polar o-HfO2 with 6.25% of the cations replaced by Gd and 1.56% of the O sites left vacant as compensation, on a (111) polar-phase template at -3% epitaxial strain, in its own energetically favored orientation, one Hf30Gd2O63 quasirandom configuration; r2SCAN+rVV10; volume per cation site: 32.65 Å³; mean in-plane stress (positive if tensile): -11.9 GPa
rock salt-type ZnO:Li,Al (16.7% Li, 16.7% Al, relative to all cations), zero external stress, random alloy modelled by one Zn32Li8Al8O48 SQS; r2SCAN+rVV10; volume per cation site: 18.26 Å³
polar o-HfO2 with 6.25% of the cations replaced by La and 1.56% of the O sites left vacant as compensation, biaxially strained (0%) (001) film, single Hf30La2O63 SQS, coherent polarization reversal by exchange of the polar and nonpolar spacer layers; r2SCAN+rVV10; volume per cation site (at the transition state): 34.19 Å³; theoretical band gap (at the transition state): 3.75 eV
wurtzite AlN with Y on 8.33% of the cation sites, (0001) film at -3% biaxial strain, one quasi-random Al44Y4N48 cell, lowest unconstrained path found for polarization reversal in 48 formula units; r2SCAN+rVV10; volume per cation site (at the transition state): 21.40 Å³; c/a ratio (at the transition state): 1.706; theoretical band gap (at the transition state): 3.95 eV
antipolar orthorhombic (Pbca) ZrO2 with Na on 6.25% of the cation sites and compensating vacancies on 4.69% of the O sites, stress-free, one quasi-random Zr30Na2O61 cell; r2SCAN+rVV10; volume per cation site: 33.90 Å³
P42/nmc Hf0.5Zr0.5O2 containing 3.12 cation% Sr, compensating O vacancies on 1.56% and further uncompensated O vacancies on 3.12% of the O sites, zero external stress, random alloy modelled by one Zr16Hf15SrO61 SQS; r2SCAN+rVV10 (remark: the tetragonal cell is distorted, and is tetragonal only on average); volume per cation site: 33.38 Å³
AlN with dual cation substitution by Zn (16.7%) and Ti (16.7%) in the layered-hexagonal (h-BN-type) phase, layers held planar, ε_xx = ε_yy = -1% referred to the wurtzite phase's (0001) plane, one SQS realization, Al32Zn8Ti8N48; r2SCAN+rVV10; volume per cation site: 19.41 Å³; c/a ratio: 1.459; mean in-plane stress (positive if tensile): -35.6 GPa
polar o-HfO2 with 6.25% of the cations replaced by In and 1.56% of the O sites left vacant as compensation, (001) film with ε_xx = ε_yy = -2% in the film plane, one Hf30In2O63 SQS supercell, homogeneous reversal via space group Pbcm, O atoms traversing the cation planes; r2SCAN+rVV10; volume per cation site (at the transition state): 32.30 Å³; theoretical band gap (at the transition state): 3.81 eV
polar orthorhombic (Pca21) ZrO2 with Si on 3.12% of the cation sites and Sn on 3.12% of the cation sites, zero stress, single Zr30SiSnO64 SQS, lowest-energy unconstrained switching path found, 32 f.u. reversed; r2SCAN+rVV10; volume per cation site (at the transition state): 33.96 Å³; theoretical band gap (at the transition state): 4.28 eV
GaN with dual cation substitution by Zn (16.7%) and Hf (16.7%) in the layered-hexagonal (h-BN-type) phase, layers held planar, ε_xx = ε_yy = -2% referred to the wurtzite phase's (0001) plane, one SQS realization, Ga32Zn8Hf8N48; r2SCAN+rVV10; volume per cation site: 23.19 Å³; c/a ratio: 1.645; mean in-plane stress (positive if tensile): -24.3 GPa
antipolar orthorhombic (Pbca) ZrO2 with Al on 6.25% of the cation sites and Ta on 6.25% of the cation sites, clamped to the polar phase's (001) plane at -2% biaxial strain, in its own lowest orientation, one quasi-random Zr28Al2Ta2O64 cell; r2SCAN+rVV10; volume per cation site: 33.21 Å³; mean in-plane stress (positive if tensile): 1.4 GPa
magnesium- and germanium-codoped wurtzite GaN, with 12.5% and 12.5% of cation sites occupied, respectively, zero stress, single Ga36Mg6Ge6N48 SQS, lowest-energy unconstrained switching path found, 48 f.u. reversed; r2SCAN+rVV10; volume per cation site (at the transition state): 23.39 Å³; c/a ratio (at the transition state): 1.635; theoretical band gap (at the transition state): 1.71 eV
polar orthorhombic (Pca21) HfO2 with Si on 3.12% of the cation sites and Ce on 3.12% of the cation sites, zero stress, single Hf30SiCeO64 SQS cell, homogeneous polarization switching with polar and spacer layers interchanged; r2SCAN+rVV10 (remark: another path to the same state is lower); volume per cation site (at the transition state): 35.09 Å³; theoretical band gap (at the transition state): 2.61 eV
rock salt-type GaN:Mg,Ta (16.7% Mg, 8.33% Ta, relative to all cations), zero external stress, random alloy modelled by one Ga36Mg8Ta4N48 SQS; r2SCAN+rVV10; volume per cation site: 19.30 Å³
Hf0.5Zr0.5O2:(Sc,F) in the polar Pca2₁ phase, 3.12% cation-site Sc and 1.56% anion-site F, 0 GPa, one Zr16Hf15ScO63F quasirandom supercell, spatially uniform +P to −P switching, cross-plane oxygen motion through Pbcm; r2SCAN+rVV10; volume per cation site (at the transition state): 32.71 Å³; theoretical band gap (at the transition state): 4.68 eV
AlN:Y (33.3 cat%), layered hexagonal structure with the layers fixed flat, ε_xx = ε_yy = -2% referred to the wurtzite phase's (0001) plane, one SQS realization, Al32Y16N48; r2SCAN+rVV10; volume per cation site: 24.16 Å³; c/a ratio: 1.583; mean in-plane stress (positive if tensile): -22.4 GPa
polar orthorhombic (Pca21) ZrO2 with Zn on 3.12% of the cation sites and Mo on 3.12% of the cation sites, 0 GPa, one Zr30ZnMoO64 quasirandom supercell, spatially uniform +P to −P switching, cross-plane oxygen motion through Pbcm; r2SCAN+rVV10; volume per cation site (at the transition state): 32.93 Å³; theoretical band gap (at the transition state): 2.07 eV
polar orthorhombic (Pca21) HfO2 with Al on 3.12% of the cation sites and V on 3.12% of the cation sites, zero stress, single Hf30AlVO64 SQS, lowest-energy unconstrained switching path found, 32 f.u. reversed; r2SCAN+rVV10; volume per cation site (at the transition state): 33.09 Å³; theoretical band gap (at the transition state): 2.57 eV
polar o-Hf0.5Zr0.5O2 with 3.12% of the cations replaced by Zn and 1.56% of the O sites left vacant as compensation, (001) thin film, +2% epitaxial strain, one Zr16Hf15ZnO63 SQS supercell, lowest unconstrained path found for ferroelectric switching of 32 f.u.; r2SCAN+rVV10; volume per cation site (at the transition state): 34.61 Å³; theoretical band gap (at the transition state): 3.98 eV
Ti-doped Pbcn HfO2 (6.25 cat.% Ti), on a (001) polar-phase template at +1% epitaxial strain, in its own energetically favored orientation, one Hf30Ti2O64 quasirandom configuration; r2SCAN+rVV10; volume per cation site: 36.94 Å³; mean in-plane stress (positive if tensile): 9.0 GPa
polar Pca2₁ phase of ZrO2 with 6.25 cat.% Sn, biaxially strained (-2%) (001) film, single Zr30Sn2O64 SQS, coherent polarization reversal by exchange of the polar and nonpolar spacer layers; r2SCAN+rVV10; volume per cation site (at the transition state): 33.02 Å³; theoretical band gap (at the transition state): 4.38 eV
wurtzite Zn0.67Mg0.33O doped with Ti (4.17% of cation sites), charge-compensated by cation vacancies (4.17% of cation sites), zero external stress, random alloy modelled by one Zn28Mg16Ti2O48 SQS; r2SCAN+rVV10; volume per cation site: 23.15 Å³; c/a ratio: 1.517; mean internal parameter u: 0.4084
gallium and phosphorus co-doped Hf0.5Zr0.5O2, antipolar orthorhombic phase (Pbca), at 3.12% and 3.12% of cation sites, respectively, zero external stress, random alloy modelled by one Hf15Zr15GaPO64 SQS; r2SCAN+rVV10; volume per cation site: 33.29 Å³
GaN with dual cation substitution by Be (4.17%) and Zr (4.17%) in the layered-hexagonal (h-BN-type) phase, layers held planar, zero external stress, random alloy modelled by one Ga44Be2Zr2N48 SQS; r2SCAN+rVV10; volume per cation site: 22.30 Å³; c/a ratio: 1.435